compound	space group	case	functional	remark	mobility of electrons in the photodiode [cm²/(V s)]	mobility of holes in the photodiode [cm²/(V s)]
1T-zirconium diselenide	-	-	AMSET (on r²SCAN's bands)	-	34.8	40.4
BaS2 (barium disulfide)	C2/c	-	AMSET (on r²SCAN's bands)	-	16.9	2.5
Ba2TeF2	I4/mmm	-	AMSET (on r²SCAN's bands)	-	8.7	5.8
monoclinic scandium oxyfluoride	P21/c	wavelength: 193, thickness: 2000, diameter: 50, bias: 3, gap: HSE06, bands: semilocal, shift: -0.4	AMSET (on r²SCAN's bands)	with an input set by hand	5.9	12.1